Calculated properties

Crystal & Symmetry & Theory & Mean Bader basin volume (Cu) [Å³] & Mean Bader basin volume (Np) [Å³] & Mean Bader basin volume (Br) [Å³] \\
\hline
Cu2NpBr6 & P21/c & r2SCAN+U+rVV10 & 15.2 & 19.3 & 35.0 \\